Within SG4, CuI₂Rb₃ in Immm (+0.5% biaxial strain in the (001) plane) is found to have a lowest optical phonon at the zone centre (negative if imaginary) of 34.48 cm⁻¹.

Within DFT (r2SCAN), GeMo₂Si₃ in Cm is found to have a volume of 13.8 Å³ per atom.

Within DFT (r2SCAN), Cd2V2O7 in C2/m is found to have a shear modulus (Hill average) of 29.68 GPa, a Young's modulus (Hill average) of 80.69 GPa, a Poisson's ratio (Hill average) of 0.359, a longitudinal speed of sound in a polycrystal of 5.381 km/s, a transverse speed of sound in a polycrystal of 2.521 km/s and an elastic Debye temperature of 349.1 K.

Within DFT (r2SCAN), Ti4CuHg3 in I4/mmm (remark: doubtful: the cells may be in different spin or electronic states, so their differences needn't come from the stated change) is found to have a density of states within about 0.4 eV of the Fermi level of 0.665 states/eV per atom and an energy of mixing from TiHg and TiCu in the P4/mmm structure of 20.44 meV/atom.